{"formula": "Ti2Te", "sg": "C2/m", "case": "(001) surface, 9.4 Å film", "xc": "vdW-DF-C09", "WF [eV]": 3.6}
{"formula": "NiVGe", "sg": "Pnma", "case": "(1 1 0)-oriented surface, 9.3 Å thin film", "xc": "HSE06 hybrid DFT", "electronic density of states near the Fermi level (within about 0.2 eV) [states/eV per atom]": 0.442}